Calculated properties

GFN1-xTB (tight binding) predicts that trigonal TaSi4C5 (space group #156) (remark: without LO-TO splitting) has an ω_max(Γ) of 810 cm^-1.

PET-MAD-S 1.6 (machine-learned potential) gives CsSnI2Br perovskite (space group #123) (+1.5% [100] uniaxial strain, lateral dimensions fixed) (remark: without LO-TO splitting) an ω_max(Γ) of 52 cm^-1.

DFT-PBEsol predicts that hexagonal MoRu (space group #187) (+1.6% biaxial (0001) strain at constant perpendicular cell length) (remark: without LO-TO splitting) has an ω_max(Γ) of 144 cm^-1.

DFT-r2SCAN gives tetragonal ordered GaP0.75As0.25 (space group #115) (remark: without LO-TO splitting) an ω_max(Γ) of 382 cm^-1.